When Pr4GeSbTe2 [P2/m, monoclinic] is calculated with r2SCAN+rVV10, the mass density is 6.58 g/cm³, the energy above the convex hull of competing phases is 4 meV/atom and the density of states at the Fermi energy is 0.27 per eV per atom.
When InKO [C2/m, monoclinic] is calculated with r2SCAN+rVV10, the mass density is 4.23 g/cm³, the energy above the convex hull of competing phases is 44 meV/atom and the energy of cohesion is 3.43 eV atom⁻¹.
We ran r2SCAN+rVV10 on Sc4Bi3Se [P4/mmm] and found that its mass density is 7.29 g/cm³, its energy above the convex hull of competing phases is 50 meV/atom, its energy of cohesion is 4.46 eV atom⁻¹ and its density of states at the Fermi energy is 0.35 per eV per atom.
We ran DFT-r2SCAN on SnGe2O6 [C2/c, monoclinic] and found that its mass density is 5.00 g/cm³, its energy above the convex hull of competing phases is 78 meV/atom and its energy of cohesion is 4.88 eV atom⁻¹.
When BiSc2Se [P63/mmc, hexagonal] is calculated with r2SCAN+rVV10, the mass density is 6.74 g/cm³, the energy above the convex hull of competing phases is 24 meV/atom, the energy of cohesion is 4.76 eV atom⁻¹ and the density of states at the Fermi energy is 0.63 per eV per atom.
When V2Ca3O7 [Cmc21, orthorhombic] is calculated with r2SCAN+U, the mass density is 4.00 g/cm³.
We ran r2SCAN+rVV10 on Bi2Au2Ca3 [Immm, orthorhombic] and found that its mass density is 7.87 g/cm³, its energy above the convex hull of competing phases is 97 meV/atom, its energy of cohesion is 3.56 eV atom⁻¹ and its density of states at the Fermi energy is 0.39 per eV per atom.
When V2LuO6 [P-1, triclinic] is calculated with r2SCAN+U, the mass density is 5.89 g/cm³ and the energy above the convex hull of competing phases is 65 meV/atom.
When D022-Ga3Ti is calculated with DFT-r2SCAN, the mass density is 6.91 g/cm³, the energy above the convex hull of competing phases is -35 meV/atom, the energy of cohesion is 3.70 eV atom⁻¹ and the density of states at the Fermi energy is 0.33 per eV per atom.
When Li2BaI4 [Cccm] is calculated with DFT-r2SCAN, the mass density is 4.11 g/cm³, the energy above the convex hull of competing phases is 20 meV/atom and the energy of cohesion is 3.13 eV atom⁻¹.
We ran DFT-r2SCAN on TmSbO4 [P-1, triclinic] and found that its mass density is 8.09 g/cm³ and its energy above the convex hull of competing phases is -93 meV/atom.
When Zn2MgSe3 [Cc, monoclinic] is calculated with DFT-r2SCAN, the mass density is 4.55 g/cm³, the energy above the convex hull of competing phases is 12 meV/atom and the energy of cohesion is 3.08 eV atom⁻¹.